reaction hfac* + O* → CF3C(O)CC(CF3)O* + OH* on Ru(0001), hfac: hexafluoroacetylacetonate / rev-vdW-DF2 (remark: this method missed its lab check; a much lower path may exist) / ETS − EIS, with the reactants adsorbed separately as the initial state 1.93 eV
surface reaction BH3(ads) + F(ads) → BH2(ads) + HF(ads) on Mo(110) / RPBE//rev-vdW-DF2 / ETS − EIS, with the reactants adsorbed separately as the initial state 1.61 eV